Formula & Case & Functional & Remark & Length of the new nitrogen–hydrogen bond in the reaction product [Å] \\
\hline
β-Si3N4(0001) with surface group densities of 6.0 nm⁻² for NH2 and 6.0 nm⁻² for NH & etch step (*N)SiF3 + MeOH(g) → *NH + SiF3(OCH3)(g) (MeOH breaking the last Si-N back bond; once the site has reacted with 2 HF; the site also has a dative bond), simulation cell of 1.50 nm² & r2SCAN+rVV10 & the reference surface relaxed to a lower form & 1.01 \\